Ag4Cu (R-3m), (10-11) face, 9.8 Å thick; HSE06 hybrid DFT; computed band gap 0.0 eV
Cu3AuAg2Zn8 (Pm); r2SCAN meta-GGA; computed band gap 0.0 eV
Pt3AuSb8 (R-3), (0001) face, 11.3 Å thick; HISS; computed band gap 0.0 eV
Sc5Bi4Te (I4/m), (110) surface, 13.2 Å film; HSE06 hybrid DFT; computed band gap 0.0 eV
Ti2Fe3Sb2 (R3m); HSE06 hybrid DFT; computed band gap 1.7 eV
Hf3AuCu2Zn3 (P-62m), (10-10) face, 12.0 Å thick; optB88-vdW; computed band gap 0.0 eV
SrPdZnGa2 (I-4m2); HSE06 hybrid DFT; computed band gap 0.0 eV
GaS2 (P-1), two-dimensional crystal, 1L nanosheet; HSE06+D3; computed band gap 2.3 eV
YCuZn (P-62m), (10-10) face, 12.2 Å thick; HSE06 hybrid DFT; computed band gap 0.0 eV
Sn2Ge2S3Se5 (Pm), two-dimensional crystal, 3L; HSEsol; computed band gap 1.0 eV
RhAu2Zn3 (P4/mmm), (110) face, 8.6 Å thick; GAM; computed band gap 0.0 eV
Lu2SbPO8 (P-42m); r2SCAN meta-GGA; computed band gap 3.5 eV
BaSnO3 (C2/c), (010) face, 10.4 Å thick; HSE06 hybrid DFT; computed band gap 3.1 eV [experiment: bulk BaSnO3 (Pm-3m): band gap 3.0 eV]
ScHf2Zr4 (R-3m); r2SCAN meta-GGA; computed band gap 0.0 eV
Cu2SiSe3 (Cc); revPBE0; computed band gap 2.2 eV
CsRbNa2SeS (Imm2); HSE06 hybrid DFT; computed band gap 3.1 eV